Simulation summary

heavily doped Ge (Fd-3m) with O substituting for 0.781% of the host atoms (3.4×10²⁰ cm⁻³), periodic array of neutral dopants, at the undoped r2SCAN lattice, site symmetry mm2, no spin-orbit coupling, conduction band edge taken at L by TASK on r²SCAN geometries (remark: not checked against measurements; another form is close in energy, and other methods may prefer it; its carriers are neither clearly free nor bound) → fourth-lowest split CBM level, shift on doping 0.079 eV, percentage spectral weight of the fourth-lowest split CBM level 42 %